Stillinger-Weber (force field) gives Hg3 S2 Se1 (#156) a lowest zone-centre optic mode frequency (negative when imaginary) of 42.12 cm-1.
PBEsol predicts that Sc2Pd2Ag (P4/mbm) has a lowest zone-centre optic mode frequency (negative when imaginary) of 64.26 cm-1.
PET-OMAD-S (machine-learned potential) predicts that Pd6AgZn2 (Fmmm) has a lowest zone-centre optic mode frequency (negative when imaginary) of 85.55 cm-1.
MACE-MPA-0 (machine-learned potential) predicts that Fe3PtNi2 (Cmmm) has a lowest zone-centre optic mode frequency (negative when imaginary) of 120.7 cm-1.
SevenNet-l3i5 (machine-learned potential) gives Au6 Mg1 Zn5 (#71) (remark: doubtful: it relaxed to a cell whose proportions differ from the given one's by over 8%) a lowest zone-centre optic mode frequency (negative when imaginary) of 24.42 cm-1.
EAM (force field) gives Fe1 Ni6 Pd2 (#12) a lowest zone-centre optic mode frequency (negative when imaginary) of 121.4 cm-1.
PBEsol gives Mn2AlO6 (P-31m) a lowest zone-centre optic mode frequency (negative when imaginary) of 213.5 cm-1.
MACE-MPA-0 (machine-learned potential) gives Pt2AuZn6 (C2/m) a lowest zone-centre optic mode frequency (negative when imaginary) of 40.98 cm-1.
PET-MAD-S 1.6 (machine-learned potential) gives N3 Sc2 Zr1 (#164) a lowest zone-centre optic mode frequency (negative when imaginary) of 164.0 cm-1.
MACE-MPA-0 (machine-learned potential) predicts that Mn1 Ru2 Ta3 (#123) has a lowest zone-centre optic mode frequency (negative when imaginary) of 60.70 cm-1.
PET-OMAD-S (machine-learned potential) predicts that Hf2 In1 Mo1 (#123) has a lowest zone-centre optic mode frequency (negative when imaginary) of 86.69 cm-1.
PBEsol predicts that Au3 Cu2 In1 (#65) has a lowest zone-centre optic mode frequency (negative when imaginary) of 28.89 cm-1.